Simulation summary

formula & symmetry & case & method & remark & result \\
\hline
HfRhPb & Pnma & ε_[100] = -0.75%, uniaxial & MACE-MPA-0 (machine-learned potential) & - & E$_{strained}$ − E$_{unstrained}$ 0.243 meV atom⁻¹; uniaxial stress σ (positive in tension) -0.478 GPa \\
Cu$_{5}$Al$_{4}$ & I4/mmm & ε_[100] = -1%, uniaxial & EAM (force field) & - & E$_{strained}$ − E$_{unstrained}$ 0.735 meV atom⁻¹; uniaxial stress σ (positive in tension) -1.882 GPa \\
dimanganese boride & Fddd & biaxially strained by +3% in the (100) plane, cell otherwise fixed & MACE-MPA-0 (machine-learned potential) & - & E$_{strained}$ − E$_{unstrained}$ 23.58 meV atom⁻¹; mean biaxial stress (tension positive) 13.41 GPa \\
Ni$_{5}$Cu & P-6m2 & (0001) in-plane biaxial strain of +0.75% & DFT (PBEsol) & - & E$_{strained}$ − E$_{unstrained}$ 1.603 meV atom⁻¹; mean biaxial stress (tension positive) 2.954 GPa \\
TlGaSSe & P3m1 & ε_[1-100] = +2.25%, uniaxial & PET-OMat-S+D3(BJ) (machine-learned potential) & - & E$_{strained}$ − E$_{unstrained}$ 2.214 meV atom⁻¹; uniaxial stress σ (positive in tension) 1.246 GPa \\
Al$_{2}$PAs & R3m & (10-10) in-plane biaxial strain of -1.6% & mBEEF & - & E$_{strained}$ − E$_{unstrained}$ 6.344 meV atom⁻¹; mean biaxial stress (tension positive) -2.942 GPa \\
ZnAuSb & P63mc & +3% biaxial strain in the (0001) plane, other dimensions held & DFT (PBEsol) & doubtful & E$_{strained}$ − E$_{unstrained}$ 7.319 meV atom⁻¹ \\
Ba2HfBiO6 & P-1 & -0.8% biaxial strain in the (010) plane & MACE-MPA-0 (machine-learned potential) & doubtful & E$_{strained}$ − E$_{unstrained}$ 1.410 meV atom⁻¹; mean biaxial stress (tension positive) -1.776 GPa \\